Computed values

M-LiTa3O8(110) contacted by hexagonal Ti(0001) by r2SCAN+rVV10 with HSE06 band edges (remark: this method failed a lab check: a barrier's change between two metals on one substrate) => electron barrier height 0.283 eV, hole barrier height 4.62 eV